First-principles data

silicon, Ge–N defect pair (GeSi–NSi), trigonal C_3v center, charge q = +1; PBEsol at r2SCAN's lattice (remark: may depend on the cell's size and k-points); mean distance from N to 3 Si neighbours (for the defect's N): 1.959 Å